Calculated properties

Within MACE-MPA-0 (machine-learned potential), MgB₂GeO₆ (#148) (+4.5% biaxial strain in (112̄0), no Poisson relaxation) is found to have an E(ε) − E(0) of 36.11 meV/atom and a ⟨σ∥⟩ (tension positive) of 12.32 GPa.

Within r²SCAN, TeO₂ (#43) (uniaxial strain ε = -1% along [010]) is found to have an E(ε) − E(0) of 0.640 meV/atom and a uniaxial stress (tension positive) of -1.199 GPa.

Within r²SCAN, LaPtSn (#187) (biaxially strained by -2.4% in the (112̄0) plane) (remark: doubtful) is found to have an E(ε) − E(0) of 7.891 meV/atom.

In₄NSbPAs (#8) (uniaxial strain ε = +1.5% along [010]) was studied in HSE06, where its E(ε) − E(0) equals 1.655 meV/atom and its uniaxial stress (tension positive) equals 1.429 GPa.